Computed values

1. monoclinic NbW4 in C2/m, no. 12: WC mean density of states in a window of roughly ±0.2 eV centred on EF 0.403 states/eV per atom
2. Ti3Ir3GeSi2 in P-62m: AM05 mean density of states in a window of roughly ±0.2 eV centred on EF 0.679 states/eV per atom